Cs2AgBiI4Br2 [I4/mmm] by PBE -> computed E_gap 0.8 eV
GeSi2 [Cm], Si(Ge)^0 (site 3 of 4), germanium-rich, 36 atoms/cell by PBE -> ΔEf -0.1 eV
NbMoN2 [P-6m2], V(N)^0, 48-atom cell, chemical potentials of the pure elements by SevenNet-0 (machine-learned potential) -> ΔEf -0.5 eV
ScInGa2O6 [P-3m1], Zn(Ga), 1 out of 6 by HSE06 -> computed largest Eg near the Fermi energy 2.809 eV, computed E_LUMO − E_HOMO 0.972 eV, net spin magnetic moment per cell 1 μB, maximum site-projected spin moment 0.327 μB
Sb2SeTe2, free-standing 2D crystal by PBEsol -> length of lattice vector a 4.162 angstrom, thickness t measured between outermost atomic centres 7.216 angstrom
Fe6CoPt [P4/mmm], Al substituting for Co, 1 in 4 by PBEsol -> near-Fermi-level density of states (DOS, window half-width ≈ 0.4 eV) 0.814 states/eV per atom, spin polarisation near the Fermi level -36.33 %, net spin magnetic moment per cell 69.25 μB, maximum site-projected spin moment 2.667 μB
CsRbAs2O4 [Pmc2_1] by SCAN -> computed E_gap 4.2 eV
TaMo3 [Fm-3m] by PBEsol -> volume per atom 16 Å3/atom
TiGeO4(010) surface [Cmmm], slab thickness = 12.9 Å by PBE+U -> E_vac − E_VBM 7.6 eV
Nb2VSi6(001) surface [C222], slab thickness = 19.5 Å by PBEsol -> surface energy σ 2.4 J/m^2
orthorhombic BaF2(001) surface [Pnma], slab thickness = 12.0 Å by PBE -> conduction band minimum below the vacuum level 1.0 eV
Hg2SSe(11-20) surface [P3m1], slab thickness = 4.3 Å by HSE06 -> E_vac − E_VBM 6.1 eV
hexagonal LaCl3(0001) surface [P6_3/m], slab thickness = 8.6 Å by PBEsol -> average distance from each atom to its closest neighbor 2.781 angstrom, height difference between the highest and lowest nuclei in the film 6.870 angstrom, minimum atomic pair distance r_min 2.748 angstrom
HfTiS2Se2 [Pm], free-standing 2D crystal, 2 monolayers by PBE+D3(BJ) -> cleaving energy 0.5 J/m^2
FeAsTe3, free-standing 2D crystal by PBE -> net magnetization 0.1 Bohr magnetons per atom
TiW4 [C2/m] by PET-OMat-S (machine-learned potential) (remark: without LO-TO splitting) -> top zone-centre optical mode 269 cm^-1